Computed values

Compound & Space group & Case & Method & Result \\
\hline
Zn3HgBe2O6 & P3m1 & - & hybrid DFT (HSE06) & computed band gap 1.2 eV \\
Ir3CoLa4Ge4 & I-42m & - & hybrid DFT (HSE06) & formation energy from the elements -0.9 eV per atom \\
AlIn7P8 & F-43m & at the lattice parameters of In7AlAs8 & M06-HF & computed band gap 5.3 eV \\
Zr2HfS2Se4 & P3m1 & - & rVV10 & orientationally averaged effective hole mass (harmonic average) 0.268 m_e; Hill shear modulus 23.23 GPa; Hill-averaged Young's modulus 57.62 GPa; c11 116.8 GPa; c12 25.37 GPa \\